Computed values

Task: estimate the r2SCAN+rVV10 result for the etch step (*Si)SiCl3 → *SiCl + SiCl2(g) (SiCl2 leaving; once the site has reacted with 2 HCl) on Si(111), with one H on each top Si atom (1.15 nm² cell) (remark: this method missed its lab check on barriers).
Answer: energy barrier 1.82 eV, reverse activation barrier relative to the adsorbed products 0.34 eV and overall activation energy with desorption included, taken as the largest climb from any state to a later one 1.82 eV